Ge2As3P [Pmm2], temperature: 900, bands: hse06, carriers: holes, doping: 19
functional: AMSET without the carriers' screening of phonons (r²SCAN's bands fitted to HSE06's, with spin-orbit coupling)
hole mobility at 900 K (AMSET): 52 cm2/V·s
second-best-axis μp at 900 K computed with AMSET: 42 cm2/V·s
Fröhlich scattering fraction for holes in the impurity-free crystal at 900 K: 75 %
intrinsic hole–polar-phonon scattering rate at 900 K: 26.0 per ps
μh (p = 10¹⁹ cm⁻³, 900 K, AMSET): 31 cm2/V·s
σ (p = 10¹⁹ cm⁻³, 900 K, AMSET): 50 S/cm

Na1 Sb1 Se1 Te1 [#160], temperature: 900, bands: hse06, carriers: holes, doping: 19
functional: AMSET without the carriers' screening of phonons (r²SCAN's bands fitted to HSE06's, with spin-orbit coupling)
hole mobility at 900 K (AMSET): 4 cm2/V·s
second-best-axis μp at 900 K computed with AMSET: 6 cm2/V·s
Fröhlich scattering fraction for holes in the impurity-free crystal at 900 K: 91 %
intrinsic hole–polar-phonon scattering rate at 900 K: 442.7 per ps
μh (p = 10¹⁹ cm⁻³, 900 K, AMSET): 4 cm2/V·s
σ (p = 10¹⁹ cm⁻³, 900 K, AMSET): 7 S/cm

Y3GaTe6 [Cmc21], temperature: 900, bands: hse06, carriers: holes, doping: 19
functional: AMSET without the carriers' screening of phonons (r²SCAN's bands fitted to HSE06's, with spin-orbit coupling)
hole mobility at 900 K (AMSET): 8 cm2/V·s
second-best-axis μp at 900 K computed with AMSET: 5 cm2/V·s
Fröhlich scattering fraction for holes in the impurity-free crystal at 900 K: 95 %
intrinsic hole–polar-phonon scattering rate at 900 K: 262.3 per ps
μh (p = 10¹⁹ cm⁻³, 900 K, AMSET): 7 cm2/V·s
σ (p = 10¹⁹ cm⁻³, 900 K, AMSET): 11 S/cm

As2 Cu1 Lu1 Zn1 [#156], temperature: 900, bands: hse06, carriers: holes, doping: 19
functional: AMSET without the carriers' screening of phonons (r²SCAN's bands fitted to HSE06's, with spin-orbit coupling)
hole mobility at 900 K (AMSET): 77 cm2/V·s
second-best-axis μp at 900 K computed with AMSET: 84 cm2/V·s
Fröhlich scattering fraction for holes in the impurity-free crystal at 900 K: 97 %
intrinsic hole–polar-phonon scattering rate at 900 K: 72.3 per ps
μh (p = 10¹⁹ cm⁻³, 900 K, AMSET): 71 cm2/V·s
σ (p = 10¹⁹ cm⁻³, 900 K, AMSET): 144 S/cm

ZrRuTe [F-43m], temperature: 900, carriers: holes, doping: 19
functional: AMSET, without screening, in r²SCAN with spin-orbit coupling
hole mobility at 900 K (AMSET): 13 cm2/V·s
S (AMSET, p = 10¹⁹ cm⁻³, T = 900 K): 608 uV/K
p-type PF_max (AMSET, 900 K): 84.2 μW/(cm K²)

Ag2 Si1 Te4 Zn1 [#82], temperature: 900, bands: hse06, carriers: holes, doping: 19
functional: AMSET without the carriers' screening of phonons (r²SCAN's bands fitted to HSE06's, with spin-orbit coupling)
hole mobility at 900 K (AMSET): 31 cm2/V·s
second-best-axis μp at 900 K computed with AMSET: 30 cm2/V·s
Fröhlich scattering fraction for holes in the impurity-free crystal at 900 K: 87 %
intrinsic hole–polar-phonon scattering rate at 900 K: 86.7 per ps
μh (p = 10¹⁹ cm⁻³, 900 K, AMSET): 25 cm2/V·s
σ (p = 10¹⁹ cm⁻³, 900 K, AMSET): 40 S/cm